First-principles data

We ran DFT-PBEsol on a vanadium dopant on a Zr site in Zr2N2O in Immm, #71 (10% V-doped, at a (100) biaxial strain of +3% (ordered structure's axes)) and found that its lattice constant a is 3.753 Å, its lattice constant b is 4.112 Å, its lattice constant c is 11.35 Å, its mean distance from the doped site to its 5 nearest neighbours is 1.989 Å and its change in volume per atom is -2.029 %.

We ran r2SCAN+SOC on a neutral Au interstitial in Au3Ag7Zn in P3 (33-atom cell, from the pure elements) (remark: doubtful: it includes the strain energy of another functional's geometry) and found that its defect formation energy is -0.69 eV.

When a neutral Zn_{i} center in Cd4Zn4Se7Te in Pmm2, #25 (relative to the pure elements, supercell of 32 atoms) is calculated with DFT (r2SCAN), the defect formation energy is 2.50 eV.

We ran DFT (r2SCAN) on a (101) slab of MgGa2Te4 in I-42m, #121 (21.4 Å slab) and found that its ionization potential is 5.61 eV.

When a (010) slab of Ga2Si2O7 in P21/c, #14 (4.7 Å slab) is calculated with DFT (r2SCAN), the surface energy is 1.08 J/m².

We ran DFT (r2SCAN) on BaIn4Ge2 in P42/mnm, #136 and found that its density of states within about 0.4 eV of the Fermi level is 0.438 states/eV per atom.

When a neutral Ge-on-Au antisite (site 2 of 3) in La2Au4AgGe3 in P-4m2 (30-atom cell, from the pure elements) is calculated with PET-OMat-S (machine-learned potential), the defect formation energy is 0.75 eV.

When Cl substituting for Se (site 1 of 2) in Pd3CuSe6 in R3 (1 in 24) is calculated with DFT-PBEsol, the substitution energy is -0.16 eV.

When a neutral V_{P} center (site 3 of 4) in Ga5AlP6 in Pmm2, #25 (supercell size: 24 atoms) is calculated with DFT-PBEsol (remark: doubtful), the net spin moment of the cell is 0.222 μB and the largest spin moment on one atom is 0.025 μB.

We ran HSEsol on the (100) surface of Sr5N2Se2 in C2/m (11.5 Å film) and found that its electron affinity is 2.23 eV.

We ran HISS on a (010) slab of InCdBr3 in Pnma, #62 (8.1 Å slab) and found that its calculated band gap is 4.10 eV.

We ran DFT (r2SCAN) on a (010) slab of La2PtCuGe4 in Amm2, #38 (10.9 Å slab) and found that its density of states within about 0.2 eV of the Fermi level is 0.416 states/eV per atom.